Simulation summary

Formula, System, Functional, Remark, Thermodynamic threshold (T = 0 K) [eV]
gas-phase dissociative electron attachment e⁻ + Ge(NMe2)2 → Ge(NMe2) + NMe2⁻, -, CCSD(T)//ωB97X-D3(BJ), not checked against measurements, 2.46
gas-phase dissociative ionization e⁻ + SiF3(hmds) → SiF2(hmds)⁺ (rearranged) + F + 2 e⁻, hmds: bis(trimethylsilyl)amido, PBE0-D3(BJ)//ωB97X-D3(BJ), not checked against measurements, 12.20
gas-phase ion-pair formation e⁻ + BMe2(dmae) → BMe(dmae)⁺ + CH3⁻ + e⁻, dmae: 2-dimethylaminoethoxo, B2GP-PLYP-D3(BJ)//ωB97X-D3(BJ), not checked against measurements, 7.71
gas-phase dissociative ionization e⁻ + MgPhCl → MgCl + Ph⁺ + 2 e⁻, -, CCSD(T)//ωB97X-D3(BJ), not checked against measurements, 11.41
gas-phase dissociative electron attachment e⁻ + RuH(hfac)(CO)2 → Ru(hfac)(CO)2 + H⁻, hfac: hexafluoroacetylacetonato, PBE0-D3(BJ)//ωB97X-D3(BJ), not checked against measurements, 2.14
gas-phase electron-impact dissociative ionization e + MnBr(CO)₃ → Mn(CO)₃⁺ + Br + 2e, -, CCSD(T)//ωB97X-D3(BJ), not checked against measurements; some of this molecule's thresholds have a large triples correction, 10.53
gas-phase ion-pair formation e⁻ + IrCp(CO)(thf) → IrCp(thf)⁻ (as loosely held pieces) + CO⁺ + e⁻, thf: tetrahydrofuran, r2SCAN-D4//ωB97X-D3(BJ), not checked against measurements; a ground state's spin is unsure, 16.64
the gas-phase ion-pair formation e⁻ + Te(OH)(OtBu) → Te(OtBu)⁺ + OH⁻ + e⁻, -, CCSD(T)//ωB97X-D3(BJ), not checked against measurements, 9.07
gas-phase dissociative ionization e⁻ + P(NH2)(OtBu)2 → P(OtBu)2⁺ + NH2 + 2 e⁻, -, r2SCAN-D4//ωB97X-D3(BJ), not checked against measurements, 9.21
gas-phase dissociative electron attachment e⁻ + Zr(NCO)(NMe2)3 → Zr(NCO)(NMe2)2 + NMe2⁻, -, B2GP-PLYP-D3(BJ)//ωB97X-D3(BJ), not checked against measurements, 3.51
gas-phase ion-pair formation e⁻ + TeMe(NEt2) → TeMe⁻ + NEt2⁺ (rearranged) + e⁻, -, B2GP-PLYP-D3(BJ)//ωB97X-D3(BJ), not checked against measurements, 5.16
gas-phase dissociative electron attachment e⁻ + Fe(CO)4(NMe3) → Fe(CO)3(NMe3)⁻ + CO, -, ωB97M-V//ωB97X-D3(BJ), not checked against measurements; the double hybrid and the other functionals disagree; spin-contaminated, 0.42
"dissociative electron ionisation of isolated Te(CF₃)₂ (products: Te(CF₃), CF₃⁺, 2 e⁻)", -, CCSD(T)//ωB97X-D3(BJ), not checked against measurements, 11.18
"NCO⁻ formation from gaseous SnCl₃(NCO) by electron-induced ion-pair dissociation, leaving SnCl₃⁺", -, CCSD(T)//ωB97X-D3(BJ), not checked against measurements, 8.67
gas-phase dissociative ionization e⁻ + TiCl3(hfac) → TiCl3⁺ + hfac + 2 e⁻, hfac: hexafluoroacetylacetonato, r2SCAN-D4//ωB97X-D3(BJ), not checked against measurements, 12.69
gas-phase dissociative electron attachment e⁻ + CoFCl(tmeda) → CoCl(tmeda) + F⁻, tmeda: tetramethylethylenediamine, PBE0-D3(BJ)//ωB97X-D3(BJ), not checked against measurements, 1.90
electron-impact cracking of Ni(O₂CH)₂ gas to Ni(O₂CH)⁺ + O₂CH + 2e⁻, -, CCSD(T)//ωB97X-D3(BJ), not checked against measurements; a ground state's spin is unsure, 12.77
gas-phase ion-pair formation e⁻ + BMe2(Me-amd) → BMe2⁺ + Me-amd⁻ + e⁻, "Me-amd: N,N'-dimethylacetamidinato", r2SCAN-D4//ωB97X-D3(BJ), not checked against measurements, 9.30
gas-phase ion-pair formation e⁻ + ZrH(NHMe)3 → Zr(NHMe)3⁺ + H⁻ + e⁻, -, CCSD(T)//ωB97X-D3(BJ), not checked against measurements, 7.86
gas-phase dissociative electron attachment e⁻ + Mg(EtCp)(OH) → Mg(OH)⁻ + EtCp, -, r2SCAN-D4//ωB97X-D3(BJ), not checked against measurements, 2.25
gas-phase dissociative electron attachment e⁻ + TeCl(OtBu) → TeCl⁻ + OtBu, -, ωB97M-V//ωB97X-D3(BJ), not checked against measurements, -0.03
gas-phase ion-pair formation e⁻ + Hf(OMe)4(OMe2) → Hf(OMe)4⁻ + Me2O⁺ + e⁻, -, B2GP-PLYP-D3(BJ)//ωB97X-D3(BJ), not checked against measurements, 11.17
gas-phase dissociative electron attachment e⁻ + Hf(SiH3)(NMe2)3 → Hf(NMe2)3⁻ + SiH3, -, r2SCAN-D4//ωB97X-D3(BJ), not checked against measurements, 2.86
gas-phase dissociative electron attachment e⁻ + PtMe2(PMe3) → PtMe(PMe3) + CH3⁻, -, ωB97M-V//ωB97X-D3(BJ), not checked against measurements, 2.26
the gas-phase ion-pair formation e⁻ + MgCp(CF3) → Mg(CF3)⁺ + Cp⁻ + e⁻, -, r2SCAN-D4//ωB97X-D3(BJ), not checked against measurements, 9.35
the gas-phase ion-pair formation e⁻ + Cu(nacnac)(OH2) → Cu(OH2)⁻ (as loosely held pieces) + nacnac⁺ (rearranged) + e⁻, "nacnac: N,N'-dimethyl-2,4-pentanediiminato", B2GP-PLYP-D3(BJ)//ωB97X-D3(BJ), not checked against measurements, 6.89
gas-phase dissociative ionization e⁻ + As(NMe2) → As + NMe2⁺ (rearranged) + 2 e⁻, -, CCSD(T)//ωB97X-D3(BJ), not checked against measurements; a ground state's spin is unsure, 7.84
Pt(OH)(acac) + e⁻ → Pt(OH)⁻ + acac (gas-phase DEA), acac: acetylacetonato, B2GP-PLYP-D3(BJ)//ωB97X-D3(BJ), not checked against measurements, 1.67
gas-phase dissociative electron attachment e⁻ + Zr(OMe)3(OSiMe3) → Zr(OMe)3⁻ + OSiMe3, -, B2GP-PLYP-D3(BJ)//ωB97X-D3(BJ), not checked against measurements, 5.52
the gas-phase ion-pair formation e⁻ + CrCp(CO)(NO) → CrCp(NO)⁻ + CO⁺ + e⁻, -, r2SCAN-D4//ωB97X-D3(BJ), not checked against measurements, 14.21
the gas-phase dissociative ionization e⁻ + GeCl3(O2CH) → GeCl2(O2CH)⁺ + Cl + 2 e⁻, -, CCSD(T)//ωB97X-D3(BJ), not checked against measurements, 11.38
gas-phase dissociative ionization e⁻ + SbMe2(NEt2) → SbMe(NEt2)⁺ + CH3 + 2 e⁻, -, B2GP-PLYP-D3(BJ)//ωB97X-D3(BJ), not checked against measurements, 8.50